DFT results

| Formula | Symmetry | Case | Theory | Remark | Result |
|---|---|---|---|---|---|
| a bilayer of WSSe (S-W-Se from the bottom) on MoSSe (Se-Mo-S from the bottom) midway between AbA BcB and AbA CaC stacking | - | sites lettered from the bottom, anions in capitals, strained to a common lattice | LDA | not checked against measurements | relative energy with respect to AbA BcB stacking 19.23 meV per unit cell; d_int (distance between the layers' facing atomic planes) 3.010 angstrom; out-of-plane potential difference (top minus bottom, in vacuum) 20.3 mV |
| adsorbate-free CoSi2(111) cut to expose an intact Si-Co-Si sandwich layer | - | surface Co atom (bonded to 7 Si, and to I of the adsorbate; 0.4 Å below the adsorbate-free surface's top heavy atom) beside intact adsorbed SiH2I2, adsorbate coverage of 0.91 per nm² | r2SCAN+rVV10 | at best metastable, as a reacted form is lower | shortest Co–Si bond length 2.31 angstrom; maximum bond distance r_max(Co–Si) 2.45 angstrom; cobalt–iodine bond distance to the adsorbate 2.68 angstrom |
| non-crystalline In-Ga oxide of metal composition In:Ga = 1:5 | - | O atom (neighbours Ga at 1.83 Å (which has 3 O), Ga at 1.91 Å (5 O), Ga at 1.93 Å (5 O); 2.63 Å from the defect) at an O vacancy (charge +1; the missing O was bonded to 4 Ga; nearest metals Ga at 1.9 Å, Ga at 2.2 Å, Ga at 2.3 Å, Ga at 2.4 Å and Ga at 3.5 Å) | r2SCAN | not checked against measurements; a learned potential made the glass; it may ionize in a larger cell; this form is never the stable one in HSE06 | isotropic ¹⁷O hyperfine constant a_iso -76.0 MHz; smallest-magnitude principal component of the oxygen-17 hyperfine interaction -67.0 MHz; ¹⁷O hyperfine tensor eigenvalue of second-largest magnitude -67.0 MHz; largest-magnitude principal component of the oxygen-17 hyperfine interaction -95.0 MHz |
| zinc-blende GeSi | F-43m | La on Si's site, with the pure elements as reservoirs | HSE06 | a hybrid suits this metal reservoir poorly; not checked against measurements | formation energy with the Fermi level at midgap 2.08 eV; most stable charge state with the Fermi level at midgap -1 e; ΔE_f(q = -1) with the Fermi energy at the VBM 2.63 eV |
| 4H-SiC | - | O substitutional on C, 4H polytype, charge +1, spin 1/2, on the hexagonal site of C, about Cs symmetry, nucleus: C with 4 Si at 1.88 to 1.89 Å, 4.59 Å from the atom with the most spin | DD-PBE0 on HSE06 geometries | - | A_iso(¹³C) 16.8 MHz; anisotropic ¹³C HFC A_aniso (A∥ = A_iso + 2A_aniso) 1.63 MHz; net spin within the atom's Voronoi cell 0.017 electrons |
| clean Si0.75Ge0.25(001)-(2×1) strained to Si (−1.0%) | - | reaction SiH3CH3(g) → SiH2CH3* + H* (dissociative adsorption) at the two atoms of one dimer (bare Ge and bare Ge), 2.36 nm² supercell | HSE06-D3(BJ)//r2SCAN+rVV10 | r2SCAN+rVV10 missed its lab check on barriers; one random arrangement of the alloy | activation energy from the adsorbed state 0.72 eV; TS energy vs. separated reactants 0.05 eV; activation energy of the reverse reaction 1.82 eV; maximum uphill energy along the reaction pathway, from any state to any later one 0.72 eV |
| aqueous-phase conversion of [MoO2F3(H2O)]⁻ to [MoO2F3(OH)]²⁻ with release of H⁺ | - | - | LC-ωPBE-D3(BJ)/SMD//B3LYP-D4 with no outer waters and a literature proton hydration energy | the same calculation in ωB97M-V/SMD missed its lab check; the method's mean absolute error on like measurements is 4.1 log units | pK_a at 25 °C 12.0 |
| WSi2 (C11b) (413) twin boundary | - | - | LAK + Landauer transport | the same calculation in r2SCAN missed its lab check on pure metals' clean boundaries; sensitive to the cell, as the crystal has few channels | specific resistance (resistance × area) 30.4 fΩ m²; mean electron reflectance 80.6 %; conductance per area from the Landauer formula 0.02651 ×10¹⁵ S/m² |